| formula | symmetry | method | N(E) within ~0.2 eV of E$_F$ [states/eV per atom] | average v$_F$ [10⁵ m/s] |
|---|---|---|---|---|
| Al$_2$PtTi | P4/mmm | WC | 0.517 | 4.664 |